Task: estimate the TASK result for H interstitial near the Ge(001) interface with GeO2 (d = 2.5 Å into Ge from interface 2, O-bonded (1) for q = +1, Ge-bonded (1) for q = -1) (remark: one site in one model; shallow levels aren't counted; includes a wider rearrangement of the stack).
Answer: charge state of lowest formation energy over the whole Ge band gap -1 e